Computed values

vdW-DF2 gives Li₂TeS₄ [#121] an atomic volume of 26.4 Å3/atom.